DFT results

Compound & Case & Method & Remark & Transition-state energy (relative to the separated reactants) [eV] & Shift of the transition-state energy by the inhibitor (inhibited less uninhibited surface, each at its best site) [eV] \\
\hline
a-SiO$_2$ (4.1 OH/nm²) & reaction O-H* + HfCp(NMe2)3 → O-Hf(C5H5)(NMe2)2* + HNMe2 (HfCp(NMe2)3 = (cyclopentadienyl)tris(dimethylamido)hafnium) at a full inhibitor layer of 2,2,6,6-tetramethyl-3,5-heptanedione (enol) (bound by Hthd + OH* → C11H19O2* + H2O; 1.4 per nm²), less one molecule per cell,, supercell area of 1.45 nm² & HSE06-D3(BJ)//r2SCAN+rVV10 & not checked against measurements; from a constrained structure, not a true saddle; one patch of a glass that a learned potential made; the slab has a lower form & -1.07 & 0.60 \\